Calculated properties

Within RPBE on rescaled rev-vdW-DF2 geometries, subsurface N interstitial at the Si-terminated PtSi(011) surface (axes b < a < c, 1.3 N atoms/nm², most stable site 2.37 to 4.73 Å deep) (remark: the same calculation in rev-vdW-DF2 missed its lab check on pure metals; reference state: metastable, as a structure with a displaced host atom lies lower) is found to have an energy relative to N on the surface of 0.28 eV.
Cd substituting for Sn in tetragonal rutile SnO₂ (net spin 3 μB at charge +1 and 2 μB at charge 0, in a metastable form at charge 0) was studied in HSE (remark: such values missed their lab check), where its relaxation energy (charge +1, from the geometry of charge 0) equals 0.59 eV, its Huang Rhys factor (charge +1, from the geometry of charge 0) equals 11, its effective phonon energy (charge +1, along the +1/0 configuration coordinate) equals 41 meV, its relaxation energy (charge 0, from the geometry of charge +1) equals 0.65 eV, its Huang Rhys factor (charge 0, from the geometry of charge +1) equals 12 and its effective phonon energy (charge 0, along the +1/0 configuration coordinate) equals 45 meV.
Within r2SCAN on r2SCAN+rVV10 geometries, a surface O atom (bonded to 2 Zr, and to Br of the adsorbate; 0.1 Å above the adsorbate-free surface's top heavy atom) beside reacted Br2 (split into Br (on Zr) and Br (on O and Zr)) on bare (1̄11) surface of monoclinic ZrO₂ (coverage 0.75 per nm²) (remark: other products may be lower) is found to have a Bader charge of O (ground state) of -1.01 e and a Bader charge of O (with the core hole, counting its charge) of -0.67 e.
atomic layer deposition (thermal) of platinum on Pt(111) from Pt(CH₃)₂(cod), first NH₃ and then H₂ (doses: 10 Pa for 2 s then 100 Pa for 10 s then 100 Pa for 10 s, with 5 s purges, cod: 1,5-cyclooctadiene) was studied in a mean-field microkinetic model on r2SCAN+rVV10//rev-vdW-DF2 (worse than guessing on published processes) (remark: this model missed its lab check; the precursor already loosens a ligand as it lands; the model has no sink for the precursor's carbon, so any that stays limits growth; self-limited growth), where its net Pt growth per cycle (300 °C) equals 0.91 atoms/nm² and its net Pt growth per cycle (400 °C) equals 2.8 atoms/nm².
The recoil ejection of WH from the surface of initially bare W(110), then modified (added H: 3.5 per nm²) (kick along the outward normal to the group WH as a whole with ligands that it shared with its neighbours, which has 10 W-W and 2 H-W bonds to the surface and whose W lies 1.06 Å below the highest atom, 0.85 nm² cell at 0 K, one trajectory after a recoil of 10.88 eV, the departing fragment being the kicked atoms with any ligands that hung on them, less any that have broken away) was studied in r2SCAN molecular dynamics, where its force pulling the departing fragment back (at 16.19 fs) equals 3.45 eV/Å, its force pulling the departing fragment back (at 31.59 fs) equals 3.42 eV/Å, its force pulling the departing fragment back (at 51.39 fs) equals 3.73 eV/Å, its force pulling the departing fragment back (at 71.19 fs) equals 3.60 eV/Å, its force pulling the departing fragment back (at 97.04 fs) equals 2.77 eV/Å and its force pulling the departing fragment back (at 131.55 fs) equals 2.01 eV/Å.
Within a mean-field microkinetic model on rev-vdW-DF2 (worse than guessing on published processes), thermal-mode ALD Rh on Rh(111) (precursor: Rh(2,4-pentanedionate)(CO)₂, co-reactant: H₂O) (doses: 10 Pa for 2 s then 100 Pa for 10 s, with 5 s purges, acac: acetylacetonate) (remark: this model missed its lab check; the model has no sink for the precursor's carbon, so any that stays limits growth; self-limited growth, with solid C favoured) is found to have a net Rh growth per cycle (200 °C) of 0.21 atoms/nm².
An added N atom (bonded to 1 O at 1.52 Å, 1 Zn at 2.01 Å and 2 Hf at 2.12 to 2.14 Å; 0.2 Å into the amorphous HfO2 from the interface) at an O vacancy with added NH (charge +2; 0.4 Å into the amorphous In3GaZn2O8 from the interface) in a stack of amorphous In₃GaZn₂O₈ capped with amorphous HfO₂ was studied in HSE (remark: one small model of the interface; includes a wider rearrangement of the stack; the passivant doesn't stay bonded at the defect; a lower structure may be missing), where its intrinsic-atomic-orbital (IAO) charge of N (ground state) equals -0.71 e.
Within r2SCAN+rVV10, a shorted metal-ferroelectric-metal structure of Pca2_1 HfO₂(111) with Ru(0001) as top and bottom electrodes (6 cation planes thick, hcp Ru strained to fit the film, abrupt single-domain model, polarization counted from cubic fluorite, with 1/2 O removed and 1/2 F added for each outermost cation at its top interface, polarized toward the top interface) (remark: not checked against measurements) is found to have an out-of-plane zero-field polarization of the structure in the film's middle (counted from cubic fluorite) of 33.4 μC/cm², an electric displacement field in the film's middle of 33.8 μC/cm², an out-of-plane strain in the film's middle (relative to the bulk at the same in-plane lattice) of 0.0 % and a mean out-of-plane polar cation-anion offset in the bulk of 0.17 Å.
Ca substituting for Al paired with C substituting for O in alpha-Al₂O₃ (#167) (charge +1, atom: Ca with 5 O at 2.11 to 2.54 Å and 1 C at 2.46 Å, part of the defect) was studied in HSE06 ΔSCF on r2SCAN geometries (remark: such values missed their lab check, which had only other elements), where its core-level Ca 2p binding-energy shift (relative to Ca on Al's site at charge -1) equals 1.82 eV.
Within r²SCAN, an In atom (bonded to 5 O; 2.56 Å from the defect) at an O vacancy with one H 3.9 Å away (charge -1; as H on metal; the missing O was bonded to 2 In and 1 Ga; the metals nearest to the vacant site are In at 1.6 Å, In at 2.0 Å, In at 2.9 Å, In at 3.5 Å and Ga at 3.5 Å) in low-density amorphous InGaZnO₄ (5.24 g/cm³) (remark: not checked against measurements; a learned potential made the glass; metals trap two of the electrons, and in HSE06 such forms are almost never as stable as charge +1; without the cell's charged background, about 0.2 eV higher per unit of positive charge; with the core hole its sign may differ) is found to have an initial-state In 1s binding-energy shift (relative to its element's mean in the defect-free film) of 0.47 eV and an initial-state In 1s binding-energy shift (relative to the same atom without the defect) of 0.33 eV.
Within RPBE + harmonic transition-state theory on rescaled r2SCAN geometries and vibrations, an additional O atom in a-WSi₂ (mean over cells, no tunneling) (remark: not checked against measurements; the glass itself settled at a site, which makes this unsure; the glass itself settled at a saddle, which makes this unsure; for H in metallic glasses such barriers are mostly above the measured ones; a learned potential made the glass; may be off by several orders of magnitude) is found to have a log10 of the diffusivity in m²/s (25 °C) of -45.5 and a log10 of the diffusivity in m²/s (100 °C) of -37.7.
Sn on a lattice site paired with P on a lattice site in Ge-I (in its lowest form at each charge) was studied in r²SCAN, where its isotropic principal value of the elastic dipole (positive if it expands the crystal) (charge +1, Fermi level at the valence band top) equals 3.6 eV.